At the WC level, molybdenum diphosphide [C2/m] shows a density of states within about 0.2 eV of the Fermi energy of 0.225 states/eV per atom.